Calculated properties

time-dependent r2SCAN run on VOs [Pm-3m] finished: energy loss at the strongest EEL peak by time-dependent density functional theory = 27.3 eV
r2SCAN+rVV10 run on K2TiO2F2 [Fmm2] (remark: without LO-TO splitting) finished: highest-frequency Γ mode without LO–TO splitting = 571 cm⁻¹
HSE06, on the structure from r2SCAN run on calcite-type indium borate finished: ε∞ (HSE06) = 3.30
r2SCAN run on CuZn2GaTe4 [I-42m] finished: ε_elec from r2SCAN = 9.46
phonons alone in PBEsol, at 300 K run on LaRh2Ge2 [I4/mmm] finished: electron λ_mfp(300 K) = 7.5 nm
r2SCAN+rVV10 run on KNaBe2F6 [P-1] finished: volume per atom = 13.8 Å³/atom
r2SCAN run on Sr2BiNbO6 [P21/c] finished: computed direct gap Eg^dir = 2.41 eV
r2SCAN run on YBC [Cmcm] finished: volume per atom = 13.0 Å³/atom
r2SCAN run on WMoSe4 [Pmma] finished: effective hole mass mh* along the direction of largest mass = 1.03 m0, energy separation between the highest and second-highest valence bands at the VBM k-point = 0.82 eV, minimum interband spacing to the next-higher band over near-edge electron states = 0.02 eV, smallest energy separation to the next band among states near the valence band maximum = 0.31 eV, max(⟨me*⟩, ⟨mh*⟩) = 1.02 m0
HSE06+D3 run on lutetium bromide [P63/mmc] finished: computed direct gap Eg^dir = 3.73 eV, mass density = 4.88 g/cm³, signed distance to the hull of all other phases (positive above) = 112 meV/atom; vs expt.: LuBr3 (R-3): density = 5.17 g/cm³ (given as specific gravity)
r2SCAN+rVV10 run on Li2PbS2 [P-3m1] finished: electron effective mass = 0.50 m0
r2SCAN, of the electrons alone, at long wavelengths run on CuAu-ordered InGaP2 [P-4m2] finished: birefringence Δn = 0.018, refraction index = 3.100
r2SCAN run on NbN2 [P-6m2] finished: largest atomic magnetic moment = 0.35 μ_B, magnetisation μ0M = 0.00 T, abs(P(EF)) = 0.0 %, energy change from FM to the most stable non-FM ordering = -53 meV per magnetic atom
r2SCAN run on Zr2Be [I4/mcm] finished: volume per atom = 18.0 Å³/atom
r2SCAN run on SrMg2Ag2 [I4/mmm] finished: computed band gap Eg = 0.00 eV
r2SCAN, of the electrons alone, at long wavelengths run on NbO2Cl [Pnma] finished: birefringence Δn = 0.288, refraction index = 2.226